Crystal	Space group	Case	Method	Remark	Result	experimental value
triclinic SnC2N2Se2	#2	fixed SnC2N2S2 cell	HSE06 hybrid DFT	-	calculated minimum direct band gap 2.835 eV	-
HfNbMn2	P4/mmm	-	r2SCAN meta-GGA	-	DOS within ~0.2 eV of EF 1.161 states/eV per atom; mean magnitude of the group velocity on the Fermi surface 3.827 10⁵ m/s; spin polarization P close to the Fermi level -33.94 %; maximum site-projected spin moment 2.586 μ_B	-
monoclinic SnTa2O6	#12	biaxial ε∥ = -2.4%, (001) plane	MACE-MPA-0 (machine-learned potential)	-	elastic strain energy 11.33 meV per atom; mean biaxial stress (tension positive) -5.096 GPa	-
Cu3ZnAl2	Immm	-	DFT (PBEsol)	-	DOS within ~0.4 eV of EF 0.190 states/eV per atom	-
triclinic Sc2Si4O11	#2	uniaxially strained by +1.6% along [100]	r2SCAN+D3(BJ)	-	elastic strain energy 1.429 meV per atom; uniaxial normal stress (compression negative) 2.178 GPa	-
LiMnBi	P4/nmm	on the lattice of LiMnSb	DFT-LDA	-	calculated band gap 0.00 eV	-
orthorhombic HgInLaS3	#63	-	r2SCAN meta-GGA	-	hole effective mass (harmonic mean over directions) 0.495 m_0	-
triclinic PtPdSe2O6	#2	-	rMGGAC	-	CBM effective mass 1.55 m_0	-
Na2ThAs2	P-3m1	on the lattice of Na2ThP2	r2SCAN meta-GGA	-	elastic stiffness c33 90.86 GPa; elastic stiffness c44 30.70 GPa; ν (Hill average) 0.288; polycrystalline longitudinal sound velocity 4.339 km s⁻¹; vt (polycrystal) 2.366 km s⁻¹; elastic Debye temperature θD 270.2 K	-
monoclinic ordered SrSi0.25Ge0.75	#8	-	SevenNet-l3i5 (machine-learned potential)	-	compression modulus 35 GPa	-
monoclinic CdSnMg2Te4	#12	-	PET-MAD-S 1.6 (machine-learned potential)	without LO-TO splitting	maximum zone-center phonon frequency (no LO-TO splitting) 203 cm⁻¹	-
orthorhombic SnH3Cl	#36	-	DD-RSH-CAM	-	calculated minimum direct band gap 7.727 eV	-
orthorhombic SrSnO3 (strontium tin oxide)	#74	uniaxially strained by +2.4% along [010]	DFT (PBEsol)	-	elastic strain energy 4.637 meV per atom; uniaxial normal stress (compression negative) 4.739 GPa	-
trigonal ordered Hg0.25Zn0.75S0.75Te0.25	#156	-	DFT-LDA	doubtful: it includes the strain energy of another functional's geometry	E_f -0.52 eV/atom	-
Ba2Y2O5	C2/m	-	DFT (PBEsol)	-	calculated minimum direct band gap 3.041 eV	-
stannite Cu2HgSiTe4	I-42m	-1% uniaxial strain along [100]	r2SCAN50	-	calculated band gap 2.99 eV	-
FeCo2Zn	Fm-3m	-	DFT (PBEsol)	-	E_f -0.04 eV/atom	-
orthorhombic ordered Hf0.5Zr1.5MoSi2	#74	-	DFT (PBEsol)	-	mean atomic volume 16.6 Å^3/atom	-
Ca3Sc3Si2TaO14	P321	-	HSE06 hybrid DFT	-	calculated band gap 6.18 eV	-
trigonal In3CuAg8	#156	-	HSE06 hybrid DFT	-	E_f 0.06 eV/atom	-
cubic Lu2Si2O7 (lutetium disilicate)	#227	-	HSE06+BSE	doubtful	lowest direct exciton binding energy 1.028 eV; energy of the first bright exciton 6.292 eV; refractive index n at 589 nm with electron-hole interaction 1.997	Lu2Si2O7 (C2/m): refractive index = 1.74 (Ce-doped)
orthorhombic C13H6F3I2N	#19	under 2 GPa	HSE06+D3	-	calculated minimum direct band gap 2.942 eV; hole effective mass (harmonic mean over directions) 1.425 m_0	-
orthorhombic BiYLa2O4Te2	#38	uniaxially strained by -2% along [010]	DFT (PBEsol)	-	calculated band gap 1.05 eV	-
Mo2CoPtAl8	R3	-1.5% biaxial strain in the (10-10) plane	EAM (force field)	-	mean atomic volume 15.7 Å^3/atom	-